[GGA-PBEsol] H_i at the Σ5 (310)[001] STGB in RuAl (CsCl type), areal solute density 1.18 atoms/nm² (remark: not checked against measurements): energy of segregation from the same kind of site in bulk RuAl to the most stable site (negative if bound) = -0.49 eV